Computed values

At the ωB97M-V//ωB97X-D3(BJ) level, the gas-phase dissociation TiCl3(OH)⁻ → TiCl2(OH) + Cl⁻ (remark: not checked against measurements; unsure, as CCSD(T) disagrees) shows a dissociation energy at 0 K of 2.69 eV.

According to ωB97M-V//ωB97X-D3(BJ), the gas-phase dissociation Ga(iPr)⁺ → Ga⁺ + iPr (remark: not checked against measurements) has a dissociation energy at 0 K of 1.09 eV.

At the ωB97M-V//ωB97X-D3(BJ) level, the gas-phase dissociation GaMe2(NiPr2)⁻ → GaMe2 + NiPr2⁻ (remark: not checked against measurements; the ion is at best metastable) shows a dissociation energy at 0 K of 2.37 eV.

According to ωB97M-V//ωB97X-D3(BJ), the gas-phase dissociation Ga(acac)2⁺ → Ga(acac)⁺ + acac (acac: acetylacetonato) (remark: not checked against measurements) has a dissociation energy at 0 K of 5.30 eV.

According to ωB97M-V//ωB97X-D3(BJ), the gas-phase dissociation MoCp2H⁻ → MoCp2 + H⁻ (remark: not checked against measurements) has a dissociation energy at 0 K of 2.44 eV.

According to ωB97M-V//ωB97X-D3(BJ), the gas-phase dissociation MoCpCl(CO)⁻ → MoCpCl⁻ + CO (remark: not checked against measurements) has a dissociation energy at 0 K of 1.81 eV.

According to ωB97M-V//ωB97X-D3(BJ), the gas-phase dissociation Ti(OMe)2⁻ → Ti(OMe) + OCH3⁻ (remark: not checked against measurements; a ground state's spin is unsure) has a dissociation energy at 0 K of 4.00 eV.

According to ωB97M-V//ωB97X-D3(BJ), the gas-phase O-loss channel [SnOBr₂]⁺ → [SnBr₂]⁺ + O (remark: not checked against measurements) has a dissociation energy at 0 K of 2.32 eV.

At the ωB97M-V//ωB97X-D3(BJ) level, the gas-phase dissociation SnMe(OH)⁺ → SnMe + OH⁺ (remark: not checked against measurements) shows a dissociation energy at 0 K of 8.66 eV.

According to ωB97M-V//ωB97X-D3(BJ), the gas-phase dissociation SiMe3Br⁻ (in loosely held pieces) → SiMe3⁻ + Br (remark: not checked against measurements; the ion is at best metastable) has a dissociation energy at 0 K of 2.75 eV.

According to ωB97M-V//ωB97X-D3(BJ), the gas-phase dissociation GaF3(thf)⁻ (in loosely held pieces) → GaF2(thf)⁻ (as loosely held pieces) + F (thf: tetrahydrofuran) (remark: not checked against measurements) has a dissociation energy at 0 K of 3.96 eV.

At the ωB97M-V//ωB97X-D3(BJ) level, the gas-phase dissociation SiH3(CH2tBu)⁺ → SiH2(CH2tBu) + H⁺ (remark: not checked against measurements) shows a dissociation energy at 0 K of 7.96 eV.

According to ωB97M-V//ωB97X-D3(BJ), the gas-phase dissociation NiCl2(cod)⁺ (rearranged) → NiCl2 + cod⁺ (cod: 1,5-cyclooctadiene) (remark: not checked against measurements; spin-contaminated) has a dissociation energy at 0 K of 1.33 eV.

At the ωB97M-V//ωB97X-D3(BJ) level, the gas-phase dissociation SnEt3Cl⁺ → SnEt2Cl + C2H5⁺ (remark: not checked against measurements) shows a dissociation energy at 0 K of 2.29 eV.

At the ωB97M-V//ωB97X-D3(BJ) level, bond cleavage in gaseous ZrOF⁻ yielding ZrF⁻ and a neutral O atom (remark: not checked against measurements) shows a dissociation energy at 0 K of 8.22 eV.

At the ωB97M-V//ωB97X-D3(BJ) level, the gas-phase dissociation GePhCl3⁺ → GePhCl2 + Cl⁺ (remark: not checked against measurements) shows a dissociation energy at 0 K of 7.54 eV.

At the ωB97M-V//ωB97X-D3(BJ) level, the gas-phase dissociation Hmmp⁺ → CH3OCHC(CH3)2OH⁺ + H (parent molecule: 1-methoxy-2-methyl-2-propanol) (remark: not checked against measurements) shows a dissociation energy at 0 K of 1.60 eV.

According to ωB97M-V//ωB97X-D3(BJ), gas-phase bond cleavage in SiFBr₂⁻ yielding SiBr₂ + F⁻ (remark: not checked against measurements) has a dissociation energy at 0 K of 4.25 eV.

At the ωB97M-V//ωB97X-D3(BJ) level, the gas-phase dissociation TaFCl⁺ → TaF + Cl⁺ (remark: not checked against measurements) shows a dissociation energy at 0 K of 9.96 eV.

At the ωB97M-V//ωB97X-D3(BJ) level, the gas-phase dissociation iBu⁺ (rearranged) → CH3CH(CH)CH3⁺ (rearranged) + H (parent molecule: isobutyl radical) (remark: not checked against measurements) shows a dissociation energy at 0 K of 3.76 eV.

According to ωB97M-V//ωB97X-D3(BJ), the Mo(C₂H₄)(CO)⁻ + CO dissociation channel of gas-phase Mo(C₂H₄)(CO)₂⁻ (remark: not checked against measurements; a ground state's spin is unsure) has a dissociation energy at 0 K of 2.20 eV.

At the ωB97M-V//ωB97X-D3(BJ) level, the gas-phase dissociation WOF4(OMe2)⁺ (in loosely held pieces) → WOF4⁺ + Me2O (remark: not checked against measurements) shows a dissociation energy at 0 K of 3.36 eV.

According to ωB97M-V//ωB97X-D3(BJ), bond cleavage in gaseous WCl₂Br₂⁻ yielding WClBr₂⁻ and a neutral Cl atom (remark: not checked against measurements) has a dissociation energy at 0 K of 4.18 eV.

According to ωB97M-V//ωB97X-D3(BJ), the gas-phase dissociation SMe⁻ → H2CS⁻ + H (parent molecule: methanethiyl radical) (remark: not checked against measurements) has a dissociation energy at 0 K of 3.50 eV.